Computed values

compound & space group & measured & method & result \\
\hline
Ga & #12 & - & r²SCAN & bandwidth of hyperbolic dispersion 0.00 eV; average imaginary part of the interband relative permittivity (800–2500 nm) 47 \\
Sn$_4$Cu$_3$PdCa$_2$ & #115 & - & r²SCAN & n(Pd 4d) per atom summed over filled states 9.4; palladium 4d band centre (filled states only, Fermi level at zero) -3.35 eV; n(Cu 3d) per atom summed over filled states 9.8; copper 3d band centre (filled states only, Fermi level at zero) -3.33 eV; n(Sn 5s) per atom summed over filled states 1.6; tin 5s band centre (filled states only, Fermi level at zero) -7.52 eV \\
Ga$_2$CrV$_5$ & #139 & - & r²SCAN & DOS at the Fermi level 0.57 per eV per atom \\
Li2CO3 & P63/mcm & Li2CO3 (monoclinic, C2/c): refractive index 1.43 (at 589 nm, lower of two listed values) & r2SCAN shifted to the HSE06 gap & ordinary refractive index at 589 nm 1.70; RI at 589 nm (along c) 1.52 \\
RbSnP & P63mc & - & r2SCAN+rVV10 & mean energy of the filled phosphorus 3p states measured from the valence band edge -2.63 eV \\
Zr6MoZn & I4/mmm & - & r²SCAN & volume 20.9 Å^3/atom \\
NbCo2Rh & P4/mmm & - & r²SCAN & interband ε$_2$ at 0.5 eV 26; interband ε$_2$ at 0.75 eV 19; interband ε$_2$ at 1 eV 17; interband ε$_2$ at 1.25 eV 26; interband ε$_2$ at 1.5 eV 37; interband ε$_2$ at 2 eV 51 \\
Al$_2$Ga$_2$Ba & #139 & - & r²SCAN & principal EFG component V$_{zz}$ at the Ba site 2.25 ×10²¹ V/m²; asymmetry parameter of the electric field gradient at Ba 0.00; absolute value of eQV_zz/h at the barium nucleus 12.8 MHz; Ba NQR frequency ν$_{NQR}$ (highest line) 6.41 MHz; principal EFG component V$_{zz}$ at the Ga site -6.92 ×10²¹ V/m²; asymmetry parameter of the electric field gradient at Ga 0.00 \\
Sr3Mn2UO9 & P-3m1 & - & r²SCAN & average manganese spin moment with its induced spin polarisation included 3.99 Bohr magnetons \\
Bi$_2$Te$_3$ & #42 & Bi2Te3 (R-3m): hole mass 0.09 m_e (in the basal plane, cyclotron mass, B parallel to c), hole mass 0.21 m_e (300 K) & r2SCAN+rVV10 & hole effective mass along a 0.24 m_e; effective mass of holes in the b direction 0.36 m_e; c-axis hole mass m$_h$,c 0.75 m_e \\
C20H20N10NiO2S4 & P-1 & - & r2SCAN + spin-orbit coupling & spin-orbit split-off energy 0.15 eV; valence-band spin-splitting energy 0.00 meV; coefficient α of the SOC-induced valence-band spin splitting 0.00 eV Å; conduction band spin-splitting energy 0.00 meV; conduction band spin splitting parameter α$_c$ 0.00 eV Å \\
Re$_2$Sm$_3$O$_9$ & #2 & - & r²SCAN & electron effective mass along a direction 4° from [100] 1.0 m_e; effective electron mass at 10° to the b* axis 4.0 m_e \\
RuRhTe$_6$ & #2 & - & r2SCAN+rVV10 & n(Te 5p) per atom summed over filled states 4.0; tellurium 5p band centre (filled states only, Fermi level at zero) -3.40 eV \\
La$_2$O$_6$Se & #15 & - & r²SCAN & bulk elastic modulus 109 GPa \\
Ni$_2$UB$_2$C & #139 & - & r²SCAN & abs(m$_{spin}$) on U (SOC) 1.38 Bohr magnetons \\
Ga$_3$Fe$_2$Ti$_3$ & #189 & - & r²SCAN & interband ε$_2$ at 0.5 eV 60; interband ε$_2$ at 0.75 eV 44; interband ε$_2$ at 1 eV 35; interband ε$_2$ at 1.25 eV 37; interband ε$_2$ at 1.5 eV 38; interband ε$_2$ at 2 eV 22 \\
Ca2Ir2ZnAl & Ibam & - & r²SCAN & n(Ir 5d) per atom summed over filled states 8.7; iridium 5d band centre (filled states only, Fermi level at zero) -2.14 eV; n(Zn 3d) per atom summed over filled states 10; zinc 3d band centre (filled states only, Fermi level at zero) -7.06 eV; n(Al 3p) per atom summed over filled states 2.2; aluminum 3p band centre (filled states only, Fermi level at zero) -4.00 eV \\
Au$_2$AgPtSr$_8$ & #10 & - & r²SCAN & nearest-neighbour bond length d(Sr–Pt) 3.01 Å; nearest-neighbour bond length d(Sr–Au) 3.11 Å; nearest-neighbour bond length d(Sr–Ag) 3.19 Å \\
GeO$_2$ & #182 & GeO2 (tetragonal, P42/mnm): cohesive energy 4.9919 eV per atom (0 K); GeO2 (α, tetragonal, P42/mnm): density 6.239 g/cm³ (293 K) & r²SCAN & E$_{hull}$ 114 meV per atom; atomization energy per atom 4.89 eV/atom; theoretical density 3.31 g/cm³ \\
Ca2MgAl2Si3O12 & P-1 & - & r²SCAN & volume 10.7 Å^3/atom \\
V$_3$Fe$_2$P$_6$O$_{24}$Te & #1 & - & r2SCAN+U shifted to the HSE06 gap & calculated excess of the optical onset over the energy gap 0.00 eV; photon energy at which the direct absorption coefficient reaches 10 μm⁻¹ 1.81 eV; direct-transition absorption coefficient α(589 nm) 0.47 per μm; ideal solar cell efficiency for a 0.5 μm thick absorber with direct absorption only 15.9 % \\
Pt$_{12}$PdFe$_3$ & #123 & - & r²SCAN & DOS at the Fermi level 0.69 per eV per atom \\
ZnPd$_2$Y$_3$ & #164 & - & r²SCAN & bulk elastic modulus 85 GPa \\
LuLaBa$_3$S$_6$ & #167 & - & r2SCAN+rVV10 & average Bader volume of Ba 26.8 Å3; average Bader volume of La 22.4 Å3; average Bader volume of Lu 13.3 Å3; average Bader volume of S 31.7 Å3 \\